Formula; Space group; Functional; Result
orthorhombic MgSiN2; Pna21; DFT-r2SCAN; "−ΔE for reaction with Mg(s) 0.00 eV per Mg atom; first-step mass gain due to Mg uptake 0.0 %"
V(110) on an IrSb3(110) substrate, fit 2; -; r2SCAN+rVV10; smallest cross-interface atomic separation 2.40 Å